Compound	Space group	System	Theory	Result
2H-MoSe2	P63/mmc	Hf on Mo's site	hybrid DFT (HSE06)	d_min(Hf–Se), q = 0 2.59 Å; distance of the Hf atom from the lattice site, charge 0 0.02 Å; d_min(Hf–Se), q = -1 2.60 Å; distance of the Hf atom from the lattice site, charge -1 0.04 Å; d_min(Hf–Se), q = -2 2.60 Å; distance of the Hf atom from the lattice site, charge -2 0.00 Å
As2Se3	C2/m	Hf_As center, Wyckoff position 4i, 6-fold coordinated by Se, average bond length 2.68 Å	DD-RSH-CAM	d_min(Hf–Se), q = +1 2.62 Å; distance of the Hf atom from the lattice site, charge +1 0.13 Å; d_min(Hf–Se), q = -1 2.58 Å; distance of the Hf atom from the lattice site, charge -1 0.13 Å
zinc-blende ZnSe	F-43m	Hf_Zn center	DFT (r2SCAN)	d_min(Hf–Se), q = +1 2.55 Å; distance of the Hf atom from the lattice site, charge +1 0.07 Å
wurtzite CdSe	-	Hf_Cd center	DD-RSH-CAM	d_min(Hf–Se), q = +2 2.54 Å; distance of the Hf atom from the lattice site, charge +2 0.03 Å